r2SCAN+U predicts that KNi2(SeO4)2(OH)·H2O (space group Cm) has a Curie–Weiss temperature of -5.2 K.

r²SCAN predicts that CuAlCl4 (space group P-42c) has an effective hole mass parallel to the ab plane of 14 m₀ and a hole effective mass along the c axis of 8.0 m₀.